ωB97M-V/SMD//B3LYP-D4 run on wet-etch step in which aqueous F⁻ breaks the In-N bond of the InN cluster model InCl2(H2O)-NHIn(OH)2(H2O), 3 further explicit waters, etchant at 1 mol/L, a path on which the metal first binds the new group (remark: this method missed its lab check; the metal has fewer neighbors than in many solids, so may react far more easily than its film; the metal may hold too few waters; ωB97M-V's barriers on metals are below measured ones; forms with a further bridge, which can be much lower, were left out) finished: gas-phase electronic part of the Gibbs energy barrier at 25 °C = 64.5 kJ/mol, continuum solvation part of the Gibbs energy barrier at 25 °C = 7.3 kJ/mol, zero-point part of the Gibbs energy barrier at 25 °C = -1.5 kJ/mol, thermal enthalpy part of the Gibbs energy barrier at 25 °C = -1.4 kJ/mol, entropic (-TΔS) part of the Gibbs energy barrier at 25 °C = 1.6 kJ/mol
r2SCAN run on amorphous In-Ga-Zn oxide (In:Ga:Zn = 2:3:1), Ga atom (bonded to 5 O; 2.64 Å from the defect) at interstitial H (charge -1; as a hydroxyl; nearest metals In at 2.3 Å, Ga at 2.5 Å, Ga at 2.6 Å, Ga at 2.7 Å and Zn at 3.0 Å) (remark: such values missed their lab check; a learned potential made the glass; metals trap two of the electrons, and in HSE06 such forms are almost never as stable as charge +1; includes a lasting rearrangement of the glass) finished: quadrupole coupling C_Q of ⁷¹Ga = -15.9 MHz, field-gradient asymmetry η = 0.52
r2SCAN run on bixbyite diindium trioxide [Ia-3], oxygen–hafnium defect pair (O_i–Hf_In), charge -1, C1 symmetry, local vibrational mode: the 2nd highest of 5 (remark: its lab check passed, but had no case like this) finished: harmonic wavenumber = 690 cm-1, harmonic wavenumber (80-site cell, one k-point) = 714 cm-1, harmonic wavenumber (¹⁸O in place of ¹⁶O at the defect's O) = 684 cm-1
r2SCAN run on alpha-aluminum(III) oxide [R-3c], lanthanum–carbon defect pair (La_Al–C_Al), charge -1 finished: Bader charge of O (one atom 1.1 Å from the defect's centre) = -1.45 e, Bader charge of O (mean over 2 atoms 2.3 Å from the defect's centre) = -1.62 e, Bader charge of O (one atom 2.6 Å from the defect's centre) = -1.62 e, Bader charge of Al (one atom 2.6 Å from the defect's centre) = 2.50 e, Bader charge of O (one atom 2.7 Å from the defect's centre) = -1.49 e, Bader charge of O (mean over 2 atoms 2.8 Å from the defect's centre) = -1.58 e
LAK on r2SCAN geometries run on amorphous In-Zn oxide (In:Zn = 1:1), O atom (bonded to 1 In and 3 Zn; 2.78 Å from the defect) at an O vacancy with one H 4.6 Å away (charge -1; as H on metal; the missing O was bonded to 3 In and 1 Zn; the metals nearest to the vacant site are In at 1.7 Å, In at 2.3 Å, In at 2.5 Å, In at 2.5 Å and Zn at 3.5 Å) (remark: such values missed their lab check; a learned potential made the glass; it may ionize in a larger cell; metals trap two of the electrons, and in HSE06 such forms are almost never as stable as charge +1) finished: quadrupole coupling C_Q of ¹⁷O = -1.63 MHz
HSE06 + transition-state theory with a kT/h prefactor run on •Ge≡O3 defect near the GeO2/Ge(110) interface, 2.0 Å into the amorphous GeO2 from interface 2, total charge 0, reaction: Ge• + H2 → Ge-H + H (remark: one path at one site in one model; not checked against measurements) finished: log10 of the zero-point-corrected forward rate per second (at 125 °C) = -0.7, log10 of the zero-point-corrected forward rate per second (at 400 °C) = 5.1
HSE06 + one-dimensional multiphonon theory run on boron nitride [F-43m], antisite nitrogen on the boron sublattice, net spin 1 μB at charge +1 and 0 μB at charge 0 (remark: from an extrapolated curve; other routes probably dominate; depends on where the coupling is taken; such values missed their lab check badly, and real capture can be far faster) finished: direct multiphonon capture cross-section at 300 K (electron capture at charge +1) = 4.9e-21 cm², direct multiphonon capture cross-section at 150 K (electron capture at charge +1) = 8e-21 cm², direct multiphonon capture cross-section at 450 K (electron capture at charge +1) = 5.6e-21 cm², direct multiphonon capture coefficient at 300 K (electron capture at charge +1) = 8.9e-14 cm³/s, activation energy of the capture cross-section near 300 K (electron capture at charge +1) = -0.01 eV
HSE06 run on ordered Mg0.25Zn0.75Se [P-43m], interstitial potassium atom, an ordered alloy (remark: a lower state may be missing; the carriers may be the host's own; a further charge may be stable; this method missed its lab check) finished: highest stable charge = 1 e, lowest stable charge = 0.00 e
rev-vdW-DF2 run on reaction Ni(CH2CHCH2)2* → Ni(CH2CHCH2)* + CH2CHCH2* on Ni-terminated δ-Ni2Si(100) (axes b < a < c) (remark: this method missed its lab check) finished: activation barrier from the adsorbed reactant = 0.34 eV
PBEsol run on zinc-blende GaAs [F-43m], Ca migration by the interstitial mechanism, path: the lowest for long-range travel, charge +2 (remark: the same calculation in r2SCAN missed its lab check) finished: migration volume (positive if pressure raises the barrier) = 7.0 Å³, slope of the migration barrier with tensile biaxial strain in the (001) plane = -33 meV/%, slope of the migration barrier with tensile strain under uniaxial stress along [110] (minimum over orientations) = -60 meV/%, slope of the migration barrier with tensile strain under uniaxial stress along [110] (maximum over orientations) = 27 meV/%
RPBE//rev-vdW-DF2 run on conversion of adsorbed Ru(acac)3 into adsorbed Ru(CH3C(O)CHC(CH2)O)(acac)2 plus adsorbed H on Ru(10-15) covered beforehand with 5.9 CO per nm², 1.69 nm² cell, acac: acetylacetonate finished: energy of the transition state less that on the clean surface, both relative to the gas = 3.15 eV
r2SCAN+rVV10 run on (0001)-oriented β-Si3N4 with 6.0 NH2 and 6.0 NH surface species per nm², band of the bend of NH bonded to two Si (mixed with the rock of BH2 bonded to B and N; the 3rd highest in wavenumber of 3 such; one mode per cell) at the reacting site after the step N-H* + B2H6 → N-B2H5* + H2, 1.5 nm² cell (remark: such values missed their lab check in r2SCAN+rVV10; the product may have lower forms) finished: harmonic wavenumber = 799 cm-1
PBEsol run on polar orthorhombic (Pca21) HfO2 with La on 9.38% of the cation sites and V on 9.38% of the cation sites, stress-free, one quasi-random Hf26La3V3O64 cell, uniform polarization reversal with oxygen crossing the cation planes, through Pbcm (remark: the same calculation in r2SCAN+rVV10 missed its lab check; the polar phase is strongly distorted; real films switch at far lower fields) finished: intrinsic coercive field from the path's steepest slope (forward) = 22.9 MV/cm, intrinsic coercive field from the path's steepest slope (backward) = 14.3 MV/cm
r2SCAN run on a-In–Ga–Zn–O with cation ratio In:Ga:Zn = 4:1:1, O atom (bonded to 4 In; 3.92 Å from the defect) (the lower in coupling of 2 such) at two interstitial H from a split H2 (charge 0; as one H on metal and a hydroxyl; the metals nearest to either H are In at 1.8 Å, In at 2.6 Å, In at 2.6 Å, In at 2.6 Å and In at 2.7 Å) (remark: such values missed their lab check; a learned potential made the glass) finished: quadrupole coupling C_Q of ¹⁷O = 2.58 MHz, field-gradient asymmetry η = 0.51
LC-ωPBE-D3(BJ)/SMD//B3LYP-D4 run on aqueous cleavage of the Si-As bond of SiH2(OH)-AsH2 (a cluster model of arsenic-doped silicon) by water (helped by H3PO4), 3 further explicit waters, etchant at 1 mol/L, direct path with no adduct (remark: this method missed its lab check; the change with temperature is unreliable) finished: log10 of the Eyring rate per bond in s⁻¹ (80 °C, 1 mol/L of etchant) = 1.3, log10 of the Eyring rate per bond in s⁻¹ (160 °C, 1 mol/L of etchant) = 1.6
r2SCAN-D4/SMD//B3LYP-D4 run on reaction of HF with Ti(OH)F2–OTi(OH)3 (model compound for TiO2) that cleaves the Ti–O linkage in aqueous solution, 3 further explicit waters, etchant at 1 mol/L, a path on which the metal first binds the new group (remark: this method missed its lab check; no saddle was found, so a constrained structure stands in for it; includes the metal's uptake of water; the metal may hold too few waters; forms with a further bridge, which can be much lower, were left out) finished: Gibbs energy of the second transition state relative to the separated reactants (Ti-O breaks, 25 °C) = 10.6 kJ/mol